Calculated properties

beta-Ga2Se3 (Cc) by r2SCANh -> clamped-ion dielectric permittivity ε(∞) 6.56, lowest optical phonon frequency at Γ 56 cm^-1, top of the phonon spectrum at Γ with the LO–TO correction applied 304 cm^-1; vs experiment: Ga2Se3 (phase not stated): electronic permittivity = 8.9
thallium yttrium sulfide (TlYS2) (P-3m1, trigonal) by DFT-r2SCAN -> calculated energy band gap 1.02 eV
potassium sodium lithium silicide (K5Na2LiSi8) (P2_1, monoclinic), temperature: 300 by Boltzmann equation in r2SCAN -> average lattice thermal conductivity at 300 K (r2SCAN) 0.43 W/mK, smallest principal value of the lattice thermal conductivity tensor at 300 K from the Boltzmann transport equation with r²SCAN 0.37 W/mK, κL anisotropy (max/min) at 300 K from the r²SCAN phonon BTE 1.31, mean phonon Γ/ω at 300 K (r2SCAN BTE) 6.00 %, relative coherence contribution to the lattice thermal conductivity at 300 K (BTE, r2SCAN) 59.00 %
Ti3SnO8 (Immm) by DFT-HSE06 -> calculated smallest direct band-gap energy Eg,dir 3.44 eV, mass per unit volume 5.03 g/cc, decomposition energy (negative if stable) 50 meV per atom
copper nickel manganese oxide (Cu2NiMnO4) (C2/c, monoclinic) by DFT-r2SCAN -> calculated energy band gap 0.69 eV
bismuth magnesium aluminum telluride (BiMg2AlTe2) (P3m1, trigonal) by G0W0 from r2SCAN (with r2SCAN's spin-orbit coupling added) -> calculated minimum direct band gap (G0W0+SOC) 0.99 eV, calculated minimum direct gap minus fundamental gap from G0W0 with spin-orbit coupling 0.00 eV
RbSnBi (Pnma) by DFT-r2SCAN -> magnetic moment 0.00 Bohr magnetons per atom
K3Ga3Sn12Ge8 (Pm-3n) by DFT-r2SCAN -> magnetic moment 0.00 Bohr magnetons per atom
Ge(TeO3)2 (P-3) by HSE06+D3 -> E_form -1.10 eV per atom
InGa7N8 (P3m1) by DFT-HSE06 -> volume 11.7 Å³ per atom
intermetallic NaPd3HgPb4 (P6/mmm, hexagonal) by DFT-r2SCAN -> maximum zone-center phonon frequency without the nonanalytic correction 201 cm^-1, wavenumber of the softest optical phonon 28 cm^-1, Na vibrational wavenumber (in phase with its own images) 78 cm^-1
nickel aluminum silicide (Ni2Al3Si) (P-4m2, tetragonal) by DFT-r2SCAN -> E_form -0.49 eV per atom
CuSbTeSe (Pnma) by HSE06+D3 -> E_form -0.16 eV per atom
sodium strontium nitride (Na2SrN6) (Immm, orthorhombic) by DFT-r2SCAN -> volume 14.2 Å³ per atom
barium ytterbium aluminum oxide (Ba2YbAl2O6) (R-3m, rhombohedral) by DFT-HSE06 -> calculated smallest direct band-gap energy Eg,dir 0.86 eV
hafnium(IV) sulfate (Hf(SO4)2) (P-3m1, trigonal) by HSE06 with spin-orbit coupling where it matters, at 300 K -> m*_DOS,h (HSE06) 16.14 mₑ
yttrium orthoaluminate (YAlO3) (P6_3cm, hexagonal), (10-10) slab by DFT-r2SCAN -> surface energy γ 1.05 J m-2
potassium hafnium nitride (KHf4N5) (R-3m, rhombohedral) by DFT-r2SCAN -> E_form -1.71 eV per atom
AsCdInMgSe2 (R3m, rhombohedral) by DFT-r2SCAN -> magnetic moment 0.00 Bohr magnetons per atom
(11-20) Ge3Hf4O16Rb4 surface (R3m, rhombohedral) by DFT-r2SCAN -> surface energy γ 0.99 J m-2
Sr2AlSbO6 (Fm-3m) by DFT-HSE06 -> calculated smallest direct band-gap energy Eg,dir 4.13 eV
cadmium telluride (CdTe2) (P-42_1m, tetragonal) by r2SCAN+rVV10 -> B0 24 GPa
yttrium copper oxide (Y3CuO6) (P-1, triclinic) by r2SCAN+U -> B0 151 GPa
As2S2Se (P2_1/c, monoclinic) by perturbation theory (r2SCAN) -> ε∞ used in AMSET 8.3
F6NORuSc (Cm, monoclinic) by optB86b-vdW -> mass per unit volume 3.08 g/cc, decomposition energy (negative if stable) 37 meV per atom
AgCdCuSiTe4 (I-4, tetragonal) by r2SCAN+rVV10 -> volume 29.2 Å³ per atom
calcium iron titanium oxide (CaFe3Ti4O12) (Im-3, cubic) by r2SCAN+U (remark: the magnetic order is undecided) -> magnetic moment 0.60 Bohr magnetons per atom
(221) intermetallic V3W surface (Pm-3n, cubic) by DFT-r2SCAN -> electron work function 3.95 eV
ordered In0.5Al0.5Te (I-42d, tetragonal) by HSE06+D3 -> calculated energy band gap 1.56 eV
parawollastonite (CaSiO3) (P21/c) by DFT-r2SCAN -> mass per unit volume 2.91 g/cc, decomposition energy (negative if stable) -28 meV per atom, cohesive energy 6.33 eV per atom; vs experiment: density = 2.9 g/cm³ (wollastonite 2M, X-ray density)
lanthanum indium titanium oxide (LaInTi2O6) (Fm-3m, cubic) by DFT-HSE06 -> calculated energy band gap 0.00 eV
intermetallic Sc3ZrAu4 (Im-3m, cubic) by DFT-r2SCAN -> magnetic moment 0.00 Bohr magnetons per atom